First-principles data

formula, space group, theory, mh* along b [m₀], hole mass along the a-axis [m₀]
CaMn2O4, Pnma, r2SCAN+U, 0.88, 34